## a free-standing (110) film of 6 cation layers cut from polar orthorhombic (Pca21) Hf0.5Zr0.5O2, polar axis c, Hf and Zr in alternate planes, bare
r2SCAN+rVV10 results
remark: not checked against measurements
ECoN in cation layer 1 from the surface (mean of both sides): 5.3
ECoN in cation layer 2 from the surface (mean of both sides): 6.6
ECoN in cation layer 3 from the surface (mean of both sides): 6.85

## a free-standing (100) film of 6 cation layers cut from antipolar orthorhombic (Pbca) HfO2, indexed on a 10.0 × 5.2 × 5.0 Å cell, at -3% biaxial strain, bare
r2SCAN+rVV10 results
remark: not checked against measurements; it may have no barrier to the lower form; only metastable
ECoN in cation layer 1 from the surface (mean of both sides): 5.0
ECoN in cation layer 2 from the surface (mean of both sides): 6.0
ECoN in cation layer 3 from the surface (mean of both sides): 6.9

## a free-standing (101) film of 6 cation layers cut from polar orthorhombic (Pca21) ZrO2, polar axis c, with 1 × (F⁻ added on the positive face and O replaced by F on the negative face) per 37 Å² cell
r2SCAN+rVV10 results
remark: not checked against measurements
cation layer 1 effective coordination number (layers numbered from the +P face): 5.1
cation layer 2 effective coordination number (layers numbered from the +P face): 6.6
cation layer 3 effective coordination number (layers numbered from the +P face): 6.8
cation layer 4 effective coordination number (layers numbered from the +P face): 6.7
cation layer 5 effective coordination number (layers numbered from the +P face): 6.5
cation layer 6 effective coordination number (layers numbered from the +P face): 5.1